First-principles data

Within LDA, Sn4S2TeSe [Pm] is found to have a volume of 26 Å³/atom.
Within PET-MAD-S 1.6 (machine-learned potential), Li4Au3Cu3Ge2 [Cm] (+3.6% isotropic strain within the (010) plane) is found to have an energy relative to the unstrained cell of 16.60 meV/atom and a mean in-plane stress, positive in tension of 4.367 GPa.
LaSc2S4Cl [P4/mmm] was studied in r²SCAN (remark: without LO-TO splitting), where its top optical phonon equals 340 cm-1.
ordered ZnSe0.25Te0.75 [P-4m2] was studied in PBEsol, where its mean electron mass equals 0.09 m_e.
Within MACE-MPA-0 (machine-learned potential), CaCo2SnO6 [R32] is found to have a lowest optical phonon at the zone centre (negative if imaginary) of -220.5 cm⁻¹.
Cd4HfSnO8 [P2/m] was studied in SCAN (remark: doubtful), where its hole mass (harmonic mean over directions) equals 1.486 m_e.
TaS2 [R-3m] was studied in r²SCAN+rVV10, where its lowest optical phonon at the zone centre (negative if imaginary) equals 221.0 cm⁻¹.
phenacite-type Ge3N4 (-2.4% isotropic strain within the (0001) plane) was studied in HSE06@PBE, where its calculated smallest direct gap equals 4.028 eV.